Computed values

| Compound | Space group | Case | Functional | Remark | Substitution energy E_sub [eV] |
|---|---|---|---|---|---|
| D019 InNi₃ | - | Pb_{In}, on 1 of 6 sublattice sites | GGA-PBEsol | - | 0.73 |
| Hg₂PoTe | P4/mmm, #123 | Sn_{Po}, on 1 of 8 sublattice sites | r2SCAN+SOC | doubtful: it includes the strain energy of another functional's geometry | 0.38 |
| GaTa₂C MAX phase | P6₃/mmc, #194 | Sb_{Ga}, on 1 of 8 sublattice sites | GGA-PBEsol | doubtful | 1.00 |
| Pd₄LaCaGe₂ | P-6m2, #187 | Al_{Ge}, on 1 of 8 sublattice sites | HSE | - | -0.35 |
| HgCu₂GeSe₂Te₂ | C2, #5 | In_{Hg}, on 1 of 4 sublattice sites | r²SCAN | - | -0.21 |
| B₅P₃AsSb | R3m, #160 | Si_{P} (site 3 of 3), on 1 of 12 sublattice sites | WC | doubtful: it includes the strain energy of another functional's geometry | 1.08 |
| Ni3CuAl4 | Pmmm | Ga substituting for Al (next to 8 Ni), 1 in 16 | SevenNet-l3i5 (machine-learned potential) | - | 0.61 |
| V₂CaO₅ | P2₁/m, #11 | Li_{Ca}, on 1 of 4 sublattice sites | GGA-PBEsol | doubtful: it relaxed to a cell whose proportions differ from the given one's by over 8% | 2.25 |
| RbK2I3 | Immm | Ba substituting for K, 1 in 10 | rMS-RPBEl | doubtful: it includes the strain energy of another functional's geometry | 1.33 |
| BeGeAs₂ | I-42d, #122 | Te_{As}, on 1 of 20 sublattice sites | r2SCAN+D3(BJ) | - | 1.35 |
| vanadium monoselenide | Cmcm, #63 | Ta_{V}, on 1 of 16 sublattice sites | r2SCAN+D3(BJ) | doubtful: it includes the strain energy of another functional's geometry | 1.99 |
| rock salt gallium nitride | - | Hf_{Ga}, on 1 of 27 sublattice sites | TM | doubtful: it includes the strain energy of another functional's geometry | -2.91 |